DFT results

| compound | case | method | remark | Zr 3d5/2 binding energy (referenced to the vacuum level of the adsorbate-free surface, calibrated to one measured line) [eV] |
|---|---|---|---|---|
| OH-terminated m-ZrO2(-111) (4.5 bridging OH nm⁻²) | surface Zr atom (bonded to 6 O, and to O of the adsorbate; 1.3 Å below the adsorbate-free surface's top heavy atom) beside reacted SOCl2 (split into OS (on O and Zr), HCl (with H from the slab, on Zr) and Cl (on Zr)), adsorbed at an areal density of 0.75/nm² | r2SCAN ΔSCF on r2SCAN+rVV10 geometries | its lab check passed, but had no case like this; its calibration, in a metal, may not carry over; other products may be lower; less sure for a transition metal in a compound | 186.45 |